Within DFT (r2SCAN), an O atom (bonded to 1 Ga and 3 Zn; 3.23 Å from the defect) at an O vacancy (charge +2; the missing O was bonded to 2 In and 2 Zn; nearest metals In at 2.2 Å, In at 2.4 Å, Zn at 2.7 Å, Zn at 2.9 Å and Zn at 3.1 Å) in amorphous InGaZnO4 quenched at 270 K/ps (remark: not checked against measurements; a learned potential made the glass; without the cell's charged background, about 0.2 eV higher per unit of positive charge; with the core hole its sign may differ) is found to have an initial-state O 1s core-level binding energy shift relative to the O average in the defect-free film of 0.47 eV and an initial-state oxygen 1s core-electron binding energy minus that of the same atom without the defect of 0.15 eV.